## gaseous ReO3(OH), name: hydroxotrioxorhenium
binary-encounter-Bethe (BEB) theory on G0W0 levels//ωB97X-D3(BJ) results
remark: not checked against measurements
total electron impact ionisation cross-section at 200 eV: 9.24 Å²
total electron impact ionisation cross-section at 500 eV: 5.84 Å²
total electron impact ionisation cross-section at 1000 eV: 3.65 Å²

## a bilayer of HfSSe (Se-Hf-S from the bottom) on HfS2 in AbC AbC stacking, sites lettered from the bottom, anions in capitals, strained to a common lattice
optB86b-vdW results
remark: not checked against measurements
Δφ (electrostatic potential in vacuum, above minus below): -13.3 mV
interlayer shear mode of rigid layers: 16.6 cm^-1
layer-breathing mode (LBM) frequency for rigid layers: 31.0 cm^-1

## near-interface Si dangling bond with three Si back-bonds at Al₂O₃/Si(001), 0.9 Å into the Si from interface 1, the upper (001) face of Si against Al2O3, total charge 0, reaction: Si-H → bare Si + H on a nearby anion
DFT-r2SCAN results
remark: one path at one site in one model; the same calculation in HSE06 missed its lab check
Ea (forward): 0.68 eV
reverse energy barrier: 0.57 eV
energy change of the reaction (products minus reactants): 0.11 eV

## interstitial O defect in the near-interface region of an amorphous HfO₂/monolayer WSe₂ stack, 6.8 Å into the amorphous HfO2 from interface 2, bonded to 2 Hf + 1 O at charge 0, bonded to 3 Hf at charge -2, Fermi level at the VBM of monolayer WSe2, against O2 molecules
HSE06+D3(BJ) results
remark: one site in one model; its depth differs with its charge; not checked against measurements
ΔHf (q = -2): 0.21 eV

## glassy MgAl₂O₄, one He atom
PBE0-D3(BJ) on r2SCAN+rVV10 geometries results
remark: not checked against measurements; a learned potential made the glass
solution energy E_sol at the lowest-energy site (gas-phase reference, negative = bound, median over 5 simulation cells): 0.18 eV

## the transition state of the gas-phase ligand exchange Co(CH2CHCH2)(CO)3 + SiCl4 → CoCl(CO)3 + SiCl3CH2CHCH2, triplet path, step 2 of 2
ωB97X-D3(BJ) results
silicon–carbon distance for the bond that the reaction forms: 1.93 Å
Mayer bond index of the Si-C bond that the reaction creates: 1.04

## InP (F-43m) with Hg on 6.25% of the In sites (1.2×10²¹ cm⁻³), periodic array of neutral dopants, at the undoped r2SCAN+rVV10 lattice, no spin-orbit coupling
DFT-r2SCAN results
remark: not checked against measurements
ratio of doped to pristine band group velocity at the Fermi level, with supercell folding corrected for: 1.01
Bloch spectral weight of the unfolded band at the Fermi level EF: 76 %
site-projected band weight on Hg (Fermi surface): 7.5 %
projected weight of the undoped band on the atom to be replaced, at the Fermi surface: 1.7 %

## one additional F atom incorporated in an amorphous Ta₅₀N₃₂O₁₈ matrix, in one cell, at the highest saddle of the easiest endless path, with nearby atoms O 2.14, Ta 2.20, O 2.33, O 2.34, Ta 2.35, Ta 2.41 Å away, without zero-point energy
RPBE on rescaled r2SCAN geometries results
remark: not checked against measurements; a site's energy may be too low, if the glass itself settled; a cell of the glass isn't fully settled; the settled glass's own saddles weren't calculated, which makes the barrier unsure; a most stable site has a host atom moved to another place, and a lower one may have been missed; for H in metallic glasses such barriers are mostly above the measured ones; a learned potential made the glass
Ea for diffusion: 3.60 eV

## hydrogen interstitial (H_i) in amorphous Ga₂O₃, independent structural model 3 with 180 atoms
r2SCAN + transition-state theory results
remark: a learned potential made the glass; the activation energy is too high, to judge by measurements
activation energy of the defect diffusion coefficient, charge +1, 100–400 °C: 0.90 eV
common logarithm of the pre-exponential diffusion constant D₀ in cm² s⁻¹, charge state +1, 100 to 400 °C: -2.1

## CF₃(ads) → CF₂(ads) + F(ads) on the Rh(100) surface
rev-vdW-DF2 results
remark: not checked against measurements
energy change of the surface reaction, each species adsorbed on its own: -0.54 eV

## ordered Hf₀.₅Zr₀.₅O₂ (space group Pc, no. 7), nearest-neighbor V_O–Sc_Hf pair, O site, 2 Hf + 1 Zr neighbours at a mean 2.11 Å, net moment 1 μB at charge 0 and 0 μB at charge -1, metastable form at charge -1
DFT-HSE06 results
ε(0/-1) − Ev: 4.47 eV
Ec − ε(0/-1): 1.15 eV

## amorphous InGaO_x (In/Ga = 1/5), O atom (bonded to 1 In and 2 Ga at 1.85 to 2.01 Å), pristine, quenched model 5
DFT-r2SCAN results
remark: such values missed their lab check; a learned potential made the glass
¹⁷O quadrupolar coupling constant C_Q: 5.16 MHz
ηQ: 0.48

## monoclinic indium gallium zinc oxide (InGaZnO₄) (space group P2/m, no. 10), nearest-neighbor V_In–N_O pair, Ga and Zn ordered in rows, charge -1, spin 1/2, on the In site with 6 O at a mean 2.19 Å and the O site with 1 Ga and 3 In at a mean 2.15 Å, about C1 symmetry, nucleus: In with 5 O at 2.10 to 2.27 Å and 1 N at 2.23 Å, 2.23 Å from the atom with the most spin
PBEsol on HSE06 geometries results
remark: this charge is never the stable one; the isotropic part lacks core polarization
indium-115 isotropic HFC constant: -119 MHz
b(¹¹⁵In) (A∥ = a + 2b): 3.57 MHz

## solid Al2(OSiMe3)2Cl4, P21/c molecular crystal with 2 formula units in the primitive unit cell
r2SCAN-D4//rev-vdW-DF2 results
remark: the same calculation in rev-vdW-DF2 missed its lab check on differences between like compounds; melting and decomposition are ignored; this method overstates metal-organics' vapor pressures, on average over tenfold
vapour pressure at 25 °C expressed as log₁₀(p/Pa): 0.9

## encounter complex of RhCl₃ and HF en route to the oxidative-addition product RhHCl₃F in the gas phase, spin-zero state
ωB97X-D3(BJ) results
remark: a ground state's spin is unsure
entropy with respect to the infinitely separated reactants (298 K, 1 bar): -121.0 J/(mol K)

## hydroxylated monoclinic HfO2(001), with 7.6 bridging OH per nm², then modified (added HCl: 5.7 per nm²), recoil ejection of Cl from the surface, kick along the outward normal to the Cl atom, which has no covalent bonds to the surface and is outermost, 1.06 nm² cell at 0 K
DFT-r2SCAN results
remark: not checked against measurements; it's an ion on the surface but leaves neutral, so this includes moving an electron
energy cost of removing a neutral chlorine atom with all atomic positions fixed: 5.53 eV